First-principles data

With r2SCAN+rVV10, we obtain for R3m BaTiO3(11-20) on R-3m NaInS2(10-14) a separation work of 0.673 J m-2, a minimum atom–atom distance between film and substrate of 2.20 Å and an interface dipole (ID) of -0.695 eV.
With r2SCAN+rVV10, we obtain for NaScO2(0001) on Cu2O(111) a separation work of 0.607 J m-2, a minimum atom–atom distance between film and substrate of 2.45 Å and an interface dipole (ID) of -2.77 eV.
With r2SCAN+rVV10, we obtain for Sc4SbTe4 in C2/m (partner: MgO(001), face: (3 1 -2)) a work of adhesion to the MgO(001) surface from r2SCAN with the rVV10 van der Waals correction of 0.51 J m-2, a wetting ratio W_ad/2γ with MgO(001) (r²SCAN+rVV10) of 0.46 and an excess energy per unit area of the interface with MgO(001) (r²SCAN with rVV10 nonlocal correlation) of 1.31 J m-2.
Calculations on ZnSe(001) with a Be overlayer with DFT-r2SCAN yield an interface energy E_int of 1.63 J m-2.
With r2SCAN+rVV10 with HSE06 band edges, we obtain for P-3m1 SnSe2(0001) on P63/mmc MoSe2(0001) a valence band offset of SnSe2 with respect to MoSe2 of -0.862 eV and a conduction band offset of SnSe2 with respect to MoSe2 of -0.995 eV.
With r2SCAN+rVV10, we obtain for Hf5Al3N(10-10) on ThNiSn(110) (remark: this method failed a lab check: work of separation) a separation work of 2.92 J m-2.
Calculations on TiN(100) on KBrO3(11-20) with r2SCAN+rVV10 (remark: this method failed a lab check: work of separation) yield a separation work of 2.41 J m-2.
With r2SCAN+rVV10 with HSE06 band edges, we obtain for Sc2O3(100) on top of tetragonal HfO2(001), fit 2 a valence band offset of Sc2O3 with respect to HfO2 of 0.710 eV and a conduction band offset of Sc2O3 with respect to HfO2 of 0.0911 eV.
Calculations on the SnO2(110) (rutile structure)/Co(0001) interface with r2SCAN+rVV10 (remark: this method failed a lab check: a work of adhesion's change between two substrates) yield an ideal work of separation (W_sep) of 1.87 J m-2, a W_ad (capped at 2γ_metal) of 1.87 J m-2 and a contact angle of 105 deg.
With r2SCAN+rVV10, we obtain for C49 hafnium digermanide a work of adhesion to the MgO(001) surface from r2SCAN with the rVV10 van der Waals correction of 0.69 J m-2, an excess energy per unit area of the interface with MgO(001) (r²SCAN with rVV10 nonlocal correlation) of 2.01 J m-2 and a wetting ratio W_ad/2γ with MgO(001) (r²SCAN+rVV10) of 0.24.
Calculations on BiNbO4(010) on top of SnO2(101) with r2SCAN+rVV10 with HSE06 band edges yield a valence band offset of BiNbO4 with respect to SnO2 of 0.287 eV and a conduction band offset of BiNbO4 with respect to SnO2 of 1.57 eV.
With r2SCAN+rVV10, we obtain for ThO2(111) on AlP(111)B, fit 3 a separation work of 1.31 J m-2, a minimum atom–atom distance between film and substrate of 1.72 Å and an interface dipole (ID) of -0.470 eV.